{"formula": "lithium gallium oxide", "sg": "I-42d, No. 122", "case": "neutral Va_Li defect, 32-site supercell, all Δμ = 0 relative to the elemental phases", "xc": "DFT-HSE06", "remark": "doubtful: it includes the strain energy of another functional's geometry", "defect formation energy [eV]": 5.9}
{"formula": "HfY2N3", "sg": "P-3m1, No. 164", "case": "neutral Va_N defect (next to 3 Hf and 3 Y), 24-site supercell, all Δμ = 0 relative to the elemental phases", "xc": "DFT-HSE06", "remark": "doubtful: it includes the strain energy of another functional's geometry", "defect formation energy [eV]": 4.2}
{"formula": "Co7Ni5", "sg": "Pmm2", "case": "neutral Co vacancy (site 1 of 5), 36-atom cell, Ni-rich", "xc": "DFT-HSE06", "remark": "doubtful: it includes the strain energy of another functional's geometry", "defect formation energy [eV]": 0.5}
{"formula": "NbZrO4", "sg": "C2/m, No. 12", "case": "neutral Zr_Nb defect, 36-site supercell, all Δμ = 0 relative to the elemental phases", "xc": "DFT-HSE06", "remark": "doubtful: it includes the strain energy of another functional's geometry", "defect formation energy [eV]": -2.2}
{"formula": "Zn2Cu2Sr3As4", "sg": "P-3m1, No. 164", "case": "neutral Cu_As defect (3-fold site), 33-site supercell, all Δμ = 0 relative to the elemental phases", "xc": "DFT-HSE06", "remark": "doubtful: it includes the strain energy of another functional's geometry", "defect formation energy [eV]": 4.0}
{"formula": "ordered Sn0.25Si0.25Ge0.5", "sg": "Pmm2, No. 25", "case": "neutral Sn_Si defect (site 3 of 3), 32-site supercell, all Δμ = 0 relative to the elemental phases", "xc": "DFT-PBEsol", "defect formation energy [eV]": -0.1}
{"formula": "BeCd3Zn2Te6", "sg": "P1", "case": "neutral Cd-on-Te antisite (site 4 of 6), 24-atom cell, from the pure elements", "xc": "DFT-PBEsol", "defect formation energy [eV]": 2.9}
{"formula": "Zn4Cd2SeTe5", "sg": "P1, No. 1", "case": "neutral Va_Te defect (site 5 of 5), 24-site supercell, all Δμ = 0 relative to the elemental phases", "xc": "DFT-HSE06", "remark": "doubtful: it includes the strain energy of another functional's geometry", "defect formation energy [eV]": 2.8}